We ran r²SCAN on C54 TiSi2(001) under a thin melt-quenched SiC layer (layer of 45 atoms per nm², mean of 2 samples, 157 Å² surface cell, with a the shortest axis and c the longest) (remark: not checked against measurements; a learned potential made the layer; the bare face reconstructs in this cell) and found that its k∥-conserving fraction of electron reflection is 0.31 and its proportion of electrons scattered into another band on reflection is 0.53.
We ran LAK on r²SCAN geometries on a Ga atom (neighbours O at 1.83, 1.86, 1.88 and 1.90 Å; nearest metal Zn at 2.84 Å; 4.01 Å from the defect) at an O vacancy (charge +1; the missing O was bonded to 3 Ga; nearest metals Ga at 1.6 Å, Ga at 1.8 Å, Ga at 2.4 Å, Ga at 3.6 Å and Ga at 3.7 Å) in amorphous In-Ga-Zn oxide (In:Ga:Zn = 1:4:1) (remark: not checked against measurements; a learned potential made the glass; the isotropic part lacks core polarization; this form is never the stable one in HSE06) and found that its Fermi contact term of the ⁶⁹Ga nucleus is 59.9 MHz, its ⁶⁹Ga principal HFCC (smallest in magnitude) is 55.1 MHz, its intermediate-magnitude ⁶⁹Ga A-tensor principal component is 55.6 MHz and its ⁶⁹Ga hyperfine coupling Azz (largest-magnitude principal value) is 68.9 MHz.
We ran RPBE//rev-vdW-DF2 on an adlayer of CO on Ru(10-15) (1.35 nm² cell) (remark: the surface itself rearranges; a forced packing, past saturation) and found that its E_ads per adsorbate at 18.5 nm⁻² (average, negative = bound) is -0.43 eV.
We ran r²SCAN + Landauer transport on Ag solutes at the symmetric Σ11 (113)[1-10] tilt boundary in fcc Ir (substituted for Ir, areal solute concentration 1.17 atoms/nm²) (remark: this method missed its lab check on pure metals' clean boundaries; may not be converged) and found that its solute-induced increase in specific grain boundary resistance is 0.067 fΩ m², its specific resistance (resistance × area) is 0.352 fΩ m², its 1 − T̄ (T̄ = mean electron transmission probability) is 41.7 % and its ballistic Landauer conductance per unit area is 1.187 ×10¹⁵ S/m².
When the gas-phase reaction Ta(NMe2)4 → Ta(NMe2)3 + NMe2 is calculated with ωB97M(2)//PBE0-D3(BJ) (remark: not checked against measurements), the bond dissociation enthalpy at 298 K is 347.4 kJ mol⁻¹.
When the etch reaction SnO2(s) + 4 Hacac(g) → Sn(acac)4(g) + 2 H2O(g) of bulk SnO2 in P42/mnm is calculated with RPBE//r²SCAN+rVV10 (remark: only r2SCAN+rVV10 has a lab check's verdict), the net reaction energy per atom removed is 1.73 eV.
When ZrO2:Ce in the polar orthorhombic phase at 6.25% cation substitution, the dopants filling adjacent (010) cation planes in turn (stress: 0, cell: Zr30Ce2O64, polarization switching: homogeneous, path: via tetragonal) is calculated with r²SCAN+rVV10 (remark: not checked against measurements), the polarisation switching barrier is 34.0 meV per formula unit, the reaction energy of polarization switching, E_final − E_initial, without dopant rearrangement is -0.1 meV per formula unit and the ferroelectric polarization Ps along c, half of the total reversal 2P_s is 51.3 μC cm⁻².
When MoSi2(112) (tetragonal, Si termination) with As on one top-plane Si site is calculated with rev-vdW-DF2, the As height above the topmost atoms of the clean surface is 0.37 Å, the As displacement from the ideal lattice site is 0.37 Å, the As–Si NN distance is 2.51 Å, the As–Mo NN distance is 2.71 Å, the Bader net atomic charge Q(As) is -0.27 e and the maximum host-atom displacement is 0.12 Å.